HfNi2Si2 (space group Fmmm) / PET-OMAD-S (machine-learned potential) / bulk modulus B$_{0}$ 176 GPa